Simulation summary

Compound	Symmetry	System	Functional	Remark	Result	observed
CaMgSi4	Immm	-	r²SCAN	-	net spin moment 0.00 Bohr magnetons per atom	-
tetragonal La4BiO4I	P4/mmm	temperature: 300	Boltzmann equation in PET-MAD, on a structure that the potential relaxed and DFT didn't	-	MLIP-BTE fraction of phonon thermal conductivity arising from intermode tunneling at room temperature 2.00 %; four-phonon scattering rate normalized to the total rate for heat-carrying phonons at room temperature (BTE with MLP force constants) 17.0 %; mean free path above which phonons carry half of the heat at room temperature (Boltzmann transport, machine-learned potential) 16.6 nm; BTE-calculated a-axis lattice thermal conductivity κL at room temperature using a machine learning potential (MLP) 5.92 W/(m K); κph,b (300 K, MLIP + BTE) 5.92 W/(m K); c-axis κ_lat at room temperature from Boltzmann transport with a machine-learned force field 0.86 W/(m K)	-
CuGaGe2P4	I-42m	(110) surface	r²SCAN	may be polar	E_surf 1.00 J/m²	-
tetragonal Be2Si2C3	P4_2/nmc	-	G0W0 from r²SCAN	-	minimum vertical band gap from one-shot GW with spin-orbit coupling 2.08 eV; calculated G₀W₀+SOC gap difference Eg(direct) − Eg(fundamental) 0.15 eV	-
triclinic CuZnGe3P5	P1	temperature: 300	Boltzmann equation in r²SCAN+rVV10	-	direction-averaged lattice thermal conductivity κL at room temperature from dispersion-corrected r2SCAN 35.6 W/(m K); lowest directional κL at room temperature (r2SCAN, phonon BTE) 34.34 W/(m K); lattice thermal conductivity anisotropy ratio κ_max/κ_min at room temperature (BTE, r2SCAN) 1.07; mean relative phonon linewidth at room temperature (BTE, r2SCAN) 0.62 %; off-diagonal fraction κOD/κL at room temperature (BTE, r2SCAN) 0.38 %	-
tetragonal LiMg2AlS4	I-4	-	r²SCAN	-	ε_elec from r2SCAN 3.87	-
hexagonal Ta2OsAl3	P6_3/mmc	gap: HSE06	Meep, on PBEsol	-	best focus (BF) difference between two pitches on the photomask 5.4 nm; dense L/S contrast of the mask 97.3 %	-
Gd3AsO3	C2/m	-	HSE	-	calculated lowest direct bandgap 1.90 eV	-
orthorhombic ZrSn2O6	Pbcn	(311) surface	r²SCAN	-	E_surf 1.39 J/m²	-
Ga4ON3	P-43m	-	r²SCAN, for the best-conducting or the mean polarisation	-	interband onset energy (interband ε₂ = 1, best-conducting or average polarisation) 0.71 eV; lowest plasmon energy ħω_p (highest-conductivity or averaged polarization) 1.97 eV	-
monoclinic Tl2GeS4	P2_1/c	-	r²SCAN	-	ε_elec from r2SCAN 6.34	-
orthorhombic CdMoSeO6	P2_12_12	-	r²SCAN	-	ε_elec from r2SCAN 4.49	-
hexagonal Ti2SnB	P6_3/mmc	-	r²SCAN	-	volume 16.0 A^3/atom	-
cubic Au3Sn2Si3P6	I-43m	-	HSE	-	calculated lowest direct bandgap 0.33 eV	-
Sr3LaO4	Pm-3m	-	r²SCAN	-	bulk modulus B0 105 GPa	-
monoclinic BiZn4Sb7O16	Pm	-	r²SCAN+rVV10	-	bulk modulus B0 59 GPa	-
trigonal CsSbP2S6	P3	(11-22) surface	r²SCAN+rVV10	perhaps lowered by a distortion	E_surf 0.22 J/m²	-
Cu3In8GaSe14	P1	-	HSE	-	calculated Eg 1.63 eV	-
monoclinic ScGaNb2O8	Cm	-	HSE	-	calculated lowest direct bandgap 5.44 eV	-
Cs6Ni3As2P4	Cmcm	-	r²SCAN	-	calculated lowest direct bandgap 0.68 eV	-
tetragonal In2IF2	I4/mmm	-	r²SCAN+rVV10	-	net spin moment 0.00 Bohr magnetons per atom	-
rhombohedral Na6LiSc14As7S14	R-3	-	r²SCAN	-	modulus of elasticity in shear 39 GPa; Young's modulus (Y) 96 GPa	-
beta-V2H	C2/m	-	r²SCAN	-	Drude plasma frequency calculated with r2SCAN 5.66 eV; ρ(300 K) for 8 nm × 8 nm wire from r2SCAN 25.2 μΩ·cm; electrical resistivity due to phonon scattering at 77 K, calculated with Ziman's formula and the r2SCAN functional 2.03 μΩ·cm; Drude relaxation time at room temperature (r2SCAN) 7.0 fs; temperature coefficient of resistivity (TCR) due to electron-phonon scattering at room temperature, calculated with r2SCAN 0.405 % per K; resistivity ratio of the least conductive to the most conductive direction at the r2SCAN level 1.55	-
lithium niobate-type MgGeO3	-	-	r²SCAN+U	-	formation energy -2.36 eV atom⁻¹	MgGeO3 (phase not stated): formation enthalpy = -1208.3 kJ/mol, or -2.5046 eV/atom (298 K)
tetragonal Cu7Be6	I4/mmm	-	anisotropic Eliashberg theory in r²SCAN	-	anisotropic Migdal–Eliashberg critical temperature Tc (r²SCAN, SOC-corrected where applicable) 0.0 K	-
orthorhombic Ag2CdGeO4	Pmn2_1	-	r²SCAN	-	volume 14.9 A^3/atom	-
monoclinic Na2ZnSn4Ge	Cc	(112) surface	r²SCAN	may be polar	E_surf 0.57 J/m²	-
molybdenite (MoS2)	P6_3/mmc	temperature: 300	r²SCAN+rVV10	-	c-axis lattice thermal conductivity at room temperature from the Boltzmann transport equation with r2SCAN 4.31 W/(m K)	thermal conductivity = 4 W/(m K) (along c, bulk)
rhombohedral HgTiO3	R3c	-	r²SCANh	-	formation energy -2.10 eV atom⁻¹	-
kagome Fe3Sn2	R-3m	-	r²SCAN	-	calculated Eg 0.00 eV	-
rhombohedral ScInSe2	R-3m	(0001) surface	r²SCAN+rVV10	-	E_surf 0.24 J/m²	-
tetragonal Tl2Ti2O7	P4_32_12	-	Meep, on r²SCAN with the gap of HSE06	-	WGP extinction ratio at 248 nm 51.8 dB; transmittance of the wire-grid polariser at a wavelength of 248 nm 41 %	-